Simulation summary

Calculations on monoclinic TlAgPuCl5 in C2/c, no. 15 with r2SCAN+rVV10 yield a mean electron effective mass of 22.00 m_e.
Calculations on monoclinic Na2CeCu2Se4 in C2/m, no. 12 with r²SCAN yield a mean electron effective mass of 26.00 m_e.
With r2SCAN+U+rVV10, we obtain for orthorhombic TiIBr2 in Amm2, no. 38 a mean electron effective mass of 7.00 m_e.
Calculations on AuCl3 in P21/c with r2SCAN+rVV10 yield a mean electron effective mass of 2.70 m_e.
With r2SCAN+U, we obtain for CaBiCoO5 in P21/c a mean electron effective mass of 1.40 m_e.
Calculations on triclinic IrP2O7 in P-1, no. 2 with r²SCAN yield a mean electron effective mass of 16.00 m_e.
With r²SCAN, we obtain for monoclinic NaPdF3 in P21/m, no. 11 a mean electron effective mass of 3.50 m_e.
Calculations on monoclinic SrBiBS4 in C2/m, no. 12 with r2SCAN+rVV10 yield a mean electron effective mass of 0.57 m_e.
With r²SCAN, we obtain for trigonal Cs3HoNb2O8 in P-3m1, no. 164 a mean electron effective mass of 1.10 m_e.
With HSE06 with spin–orbit coupling, we obtain for rhombohedral HgInAsSe in R3m, no. 160 a mean electron effective mass of 0.03 m_e.
With r2SCAN+rVV10, we obtain for triclinic C11H14N4O7 in P-1, no. 2 a mean electron effective mass of 17.00 m_e.
Calculations on monoclinic Tl2OsBr4Cl2 in C2/m, no. 12 with r2SCAN+rVV10 yield a mean electron effective mass of 5.30 m_e.
Calculations on monoclinic Li4RhSbO6 in C2, no. 5 with r²SCAN yield a mean electron effective mass of 3.50 m_e.
Calculations on cubic CoRh2O4 (cobalt rhodite) in Fd-3m, no. 227 with r2SCAN+U yield a mean electron effective mass of 0.58 m_e.
With r2SCAN+rVV10, we obtain for monoclinic KAmGeS4 in P21, no. 4 a mean electron effective mass of 11.00 m_e.
With r2SCAN+rVV10, we obtain for rhombohedral CsCu2SbCl6 in R-3, no. 148 a mean electron effective mass of 0.88 m_e.